r2SCAN meta-GGA gives tetragonal CuAu4Zn5 (P4/mmm) a real permittivity ε′ at 633 nm of -12 and an imaginary part of the dielectric function at 633 nm of 8.4. r2SCAN meta-GGA gives ScTiC2 (P63/mmc) a real permittivity ε′ at 633 nm of 7.5 and an imaginary part of the dielectric function at 633 nm of 14.